Calculated properties

Compound & Symmetry & Method & Formation energy [eV per atom] & measured \\
\hline
BiPb$_{4}$ & R-3m & r2SCAN+rVV10 & 0.0 & - \\
Al$_{2}$CaSiO$_{6}$ & P2$_{1}$/c & r2SCAN meta-GGA & -3.3 & Al2CaSiO6 (phase not stated): formation enthalpy -3293 kJ/mol (298 K) \\
Ag$_{2}$CuY$_{2}$ & I4/mmm & r2SCAN meta-GGA & -0.2 & - \\
Zn$_{3}$LuK$_{2}$Ge$_{3}$ & P3m1 & r2SCAN meta-GGA & -0.3 & - \\
strontium squarate (SrC$_{4}$O$_{4}$) & C2/m & r2SCAN meta-GGA & -1.2 & - \\
InNb$_{2}$TaC$_{2}$ & R3m & r2SCAN meta-GGA & -0.6 & - \\
Sc$_{3}$B$_{2}$NS & R3m & r2SCAN meta-GGA & -1.6 & - \\
AuTeSe & P2/c & r2SCAN+rVV10 & -0.1 & - \\
PtZrCa & F-43m & DFT (PBEsol) & -0.4 & - \\
YCs$_{2}$IO$_{6}$ & Fm-3m & HSE06 hybrid DFT & -1.5 & - \\
α-magnesium dichloride & - & r2SCAN+rVV10 & -2.2 & formation enthalpy -641.83 kJ/mol (298 K) \\
SrRaSb & Pnma & r2SCAN+rVV10 & -1.0 & - \\
cesium tetrahydroborate (CsBH$_{4}$) & P4$_{2}$/nmc & r2SCAN+rVV10 & -0.5 & CsBH4 (Fm-3m): formation enthalpy -264 kJ/mol (298 K) \\
Ni2SbTe & P-6m2 & r2SCAN+rVV10 & -0.2 & - \\
caesium hexafluorogermanate (Cs$_{2}$GeF$_{6}$) & Fm-3m & HSE06 hybrid DFT & -2.9 & - \\
InMg$_{2}$B$_{3}$ & P-6m2 & r2SCAN meta-GGA & -0.1 & - \\